| Compound | Space group | Case | Functional | Remark | Top optical phonon [cm⁻¹] |
|---|---|---|---|---|---|
| purple plague (Al₂Au) | No. 225 | -1% (111) biaxial strain | EAM (force field) | without LO-TO splitting | 197 |
| O₂Ta | No. 164 | - | rVV10 | without LO-TO splitting | 556 |